- HfO2 (Pca21), Mg on Hf's site next to Sc on Hf's site, charge 0, spin 1/2, about C1 symmetry, nucleus: O with 3 Hf at 2.05 to 2.26 Å, 2.48 Å from the atom with the most spin: r2SCAN on HSE06 geometries (remark: a lower, rearranged state exists; the electron may be partly the host's own; in a test radical the isotropic part was over 25% off the all-electron value) a_iso(¹⁷O) -30.6 MHz, ¹⁷O anisotropic HFCC A_aniso (A∥ = A_iso + 2A_aniso) -26.1 MHz